SOGGA gives the SrLa₅Ag₆ (0 1 0) surface in No. 65 (film thickness 8.0 Å) a theoretical band gap of 0.0 eV.
MS-B86bl gives the CuSbS₂ (0 0 1) surface in No. 15 (film thickness 5.3 Å) a theoretical band gap of 0.3 eV. When bulk CuSbS2 (Pnma) is measured, the band gap is 1.5 eV.
PBEsol predicts that Y₃Pd₂Al in No. 123 has a theoretical band gap of 0.0 eV.
PBEsol+DMFT gives a film with its surfaces parallel to the (100) planes of MnAl (approximately 8 Å thick, indexed in the unit cell of the ordered structure) a theoretical band gap of 0.0 eV.
MS2 gives the Mg₃V₂O₈ (0001) surface in No. 166 (film thickness 9.1 Å) a theoretical band gap of 1.7 eV. Experiment gives bulk Mg3V2O8 (Cmce) an optical gap of 3.85 eV (fundamental absorption boundary, optical absorption).
TASK predicts that Rb2CoF6 in Fm-3m has a theoretical band gap of 1.3 eV.
PBEsol predicts that a film with its surfaces parallel to the (001) planes of MoPt₂ (film thickness ~12 Å) has a theoretical band gap of 0.0 eV.
LDA gives a film with its surfaces parallel to the (11-20) planes of BaTiF₆ (~7 Å thick, outermost F replaced by Br) a theoretical band gap of 1.9 eV.